Crystal & Space group & Method & E$_{form}$ [eV per atom] \\
\hline
Cd$_2$PAt & I$\bar{4}$2d & HSE06 & -0.48 \\